Calculated properties

Q: What does HSE06 hybrid DFT give for triclinic MgInAlSeS<sub>3</sub> [P1, No. 1]?
A: The calculated E<sub>gap</sub> is 3.26 eV.

Task: estimate the DFT (PBEsol) result for monoclinic Cu<sub>5</sub>In [C2/m, No. 12] ((001) in-plane biaxial strain of -1.5%).
Answer: DOS within ~0.2 eV of E<sub>F</sub> 0.312 states/eV per atom, total energy per atom referenced to zero strain 4.848 meV/atom and average in-plane stress (tensile positive) -4.103 GPa